According to r²SCAN+SOC, cadmium on the germanium site (CdGe) in tetragonal molybdenum digermanide (dopant: Cd, 5.56%) has a DOS near E_F (about ±0.4 eV) of 0.311 states/eV per atom.
At the TM level, thorium disilicide [P6/mmm] shows a DOS near E_F (about ±0.4 eV) of 0.582 states/eV per atom.